Computed values

DFT (r2SCAN) run on Mo10W4NbTa in #123 finished: mass per unit volume = 12.83 g cm⁻³, average nearest-neighbor distance = 2.744 Å, unit-cell parameter a = 6.341 Å, unit-cell parameter c = 6.337 Å, mean nearest-neighbour (NN) distance of niobium for a coordination number of 8 = 2.743 Å, mean nearest-neighbour (NN) distance of tantalum for a coordination number of 8 = 2.747 Å
DFT (r2SCAN) run on Co4WNb in #216 finished: mass per unit volume = 11.21 g cm⁻³, average nearest-neighbor distance = 2.513 Å, mean nearest-neighbour (NN) distance of niobium for a coordination number of 16 = 2.818 Å, mean nearest-neighbour (NN) distance of tungsten for a coordination number of 16 = 2.818 Å
DFT (r2SCAN) run on MoNb2Ta5C8 in #6 finished: mass per unit volume = 11.71 g cm⁻³, average nearest-neighbor distance = 2.236 Å, unit-cell parameter a = 6.061 Å, b-axis length = 5.716 Å, unit-cell parameter c = 6.061 Å, angle β between the conventional lattice vectors a and c = 120.0 deg
DFT (r2SCAN) run on Ag2GeS3 in #9 finished: mass per unit volume = 4.801 g cm⁻³, average nearest-neighbor distance = 2.308 Å, unit-cell parameter a = 6.730 Å, b-axis length = 12.36 Å, unit-cell parameter c = 6.636 Å, angle β between the conventional lattice vectors a and c = 105.5 deg [experiment: Ag2GeS3 (orthorhombic, Cmc21): density = 4.82 g/cm³ (experimental)]
DFT (r2SCAN) run on Y8O3N3 in #21 finished: mass per unit volume = 5.721 g cm⁻³, average nearest-neighbor distance = 2.407 Å, unit-cell parameter a = 6.871 Å, b-axis length = 9.854 Å, unit-cell parameter c = 6.870 Å, mean nearest-neighbour (NN) distance of nitrogen for a coordination number of 6 = 2.431 Å
hybrid DFT (HSE06) run on OsK2O2F4 in #12 finished: mass per unit volume = 4.463 g cm⁻³, angle β between the conventional lattice vectors a and c = 92.88 deg
DFT (r2SCAN) run on TaTiCo5Ru in Pmm2 finished: mass per unit volume = 10.81 g cm⁻³, average nearest-neighbor distance = 2.477 Å, unit-cell parameter a = 4.115 Å, b-axis length = 5.168 Å, unit-cell parameter c = 4.513 Å, mean nearest-neighbour (NN) distance of cobalt for a coordination number of 12 = 2.562 Å
DFT (r2SCAN) run on Ta4MnNb5Ni2 in C2/m finished: mass per unit volume = 11.49 g cm⁻³, average nearest-neighbor distance = 2.667 Å, unit-cell parameter a = 8.812 Å, b-axis length = 5.246 Å, unit-cell parameter c = 8.921 Å, angle β between the conventional lattice vectors a and c = 107.5 deg
DFT (r2SCAN) run on Ca4Ag4Bi3Sb in Pm finished: mass per unit volume = 7.083 g cm⁻³, average nearest-neighbor distance = 3.020 Å, unit-cell parameter a = 7.832 Å, b-axis length = 4.640 Å, unit-cell parameter c = 8.648 Å, angle β between the conventional lattice vectors a and c = 90.21 deg
DFT (r2SCAN) run on Ti8Ru6CuAg in Fmm2 finished: mass per unit volume = 8.169 g cm⁻³, average nearest-neighbor distance = 2.651 Å, unit-cell parameter a = 6.189 Å, b-axis length = 8.742 Å, unit-cell parameter c = 17.44 Å, mean nearest-neighbour (NN) distance of copper for a coordination number of 8 = 2.657 Å
DFT (r2SCAN) run on PoSe in P4/mmm finished: mass per unit volume = 7.813 g cm⁻³, average nearest-neighbor distance = 2.939 Å, mean nearest-neighbour (NN) distance of polonium for a coordination number of 6 = 3.140 Å, mean nearest-neighbour (NN) distance of selenium for a coordination number of 6 = 3.140 Å
DFT (PBEsol) run on Hg2CdZn3O6 in #8 finished: mass per unit volume = 8.734 g cm⁻³, average nearest-neighbor distance = 2.046 Å, unit-cell parameter a = 17.28 Å, b-axis length = 3.145 Å, unit-cell parameter c = 5.683 Å, angle β between the conventional lattice vectors a and c = 97.16 deg
DFT (r2SCAN) run on AgSc2 in #12 finished: mass per unit volume = 4.977 g cm⁻³, average nearest-neighbor distance = 2.953 Å, mean nearest-neighbour (NN) distance of silver for a coordination number of 12 = 3.078 Å
DFT (r2SCAN) run on Pd12Ti3Zr in #164 finished: mass per unit volume = 10.40 g cm⁻³, average nearest-neighbor distance = 2.756 Å, unit-cell parameter a = 5.540 Å, unit-cell parameter c = 9.078 Å, mean nearest-neighbour (NN) distance of titanium for a coordination number of 12 = 2.770 Å, mean nearest-neighbour (NN) distance of zirconium for a coordination number of 12 = 2.789 Å
DFT (r2SCAN) run on Ta7ZrC4 in #156 finished: mass per unit volume = 13.74 g cm⁻³, average nearest-neighbor distance = 2.201 Å, unit-cell parameter a = 6.264 Å, unit-cell parameter c = 4.999 Å, mean nearest-neighbour (NN) distance of tantalum for a coordination number of 3 = 2.195 Å, mean nearest-neighbour (NN) distance of zirconium for a coordination number of 3 = 2.281 Å
DFT (r2SCAN) run on Mn4ZrTiSe8 in P-1 finished: mass per unit volume = 5.364 g cm⁻³, average nearest-neighbor distance = 2.596 Å, unit-cell parameter a = 7.056 Å, b-axis length = 7.274 Å, unit-cell parameter c = 7.602 Å, mean nearest-neighbour (NN) distance of titanium for a coordination number of 6 = 2.622 Å
DFT (PBEsol) run on Mg3BeC4N8 in I222 finished: mass per unit volume = 1.985 g cm⁻³, average nearest-neighbor distance = 1.417 Å, unit-cell parameter a = 4.656 Å, b-axis length = 9.193 Å, unit-cell parameter c = 9.461 Å, mean nearest-neighbour (NN) distance of beryllium for a coordination number of 4 = 1.727 Å
DFT (r2SCAN) run on ZnPtZr in #189 finished: mass per unit volume = 11.20 g cm⁻³, average nearest-neighbor distance = 2.682 Å, unit-cell parameter a = 7.159 Å, unit-cell parameter c = 3.526 Å, mean nearest-neighbour (NN) distance of zirconium for a coordination number of 11 = 2.941 Å
DFT (r2SCAN) run on In2SrGe2O8 in #147 finished: mass per unit volume = 4.453 g cm⁻³, average nearest-neighbor distance = 1.844 Å, unit-cell parameter a = 5.578 Å, unit-cell parameter c = 8.172 Å, mean nearest-neighbour (NN) distance of indium for a coordination number of 4 = 2.048 Å
hybrid DFT (HSE06) run on GaBaF5 in #15 finished: mass per unit volume = 4.075 g cm⁻³, average nearest-neighbor distance = 1.986 Å, unit-cell parameter a = 9.578 Å, b-axis length = 7.018 Å, unit-cell parameter c = 8.029 Å, angle β between the conventional lattice vectors a and c = 114.2 deg
DFT (r2SCAN) run on ZrPtAl in P-62m finished: mass per unit volume = 9.789 g cm⁻³, mean nearest-neighbour (NN) distance of zirconium for a coordination number of 11 = 2.998 Å
hybrid DFT (HSE06) run on Zr3Al4O12 in #148 finished: mass per unit volume = 4.802 g cm⁻³, average nearest-neighbor distance = 1.897 Å, unit-cell parameter a = 5.021 Å, unit-cell parameter c = 27.26 Å, mean nearest-neighbour (NN) distance of zirconium for a coordination number of 6 = 2.100 Å
DFT (PBEsol) run on Ga9Al3Mn4 in #10 finished: mass per unit volume = 6.074 g cm⁻³, average nearest-neighbor distance = 2.398 Å, unit-cell parameter a = 6.163 Å, b-axis length = 6.638 Å, unit-cell parameter c = 6.202 Å, angle β between the conventional lattice vectors a and c = 90.04 deg
DFT (PBEsol) run on Al3MoTi4 in #139 finished: mass per unit volume = 4.888 g cm⁻³, average nearest-neighbor distance = 2.706 Å, mean nearest-neighbour (NN) distance of titanium for a coordination number of 14 = 2.912 Å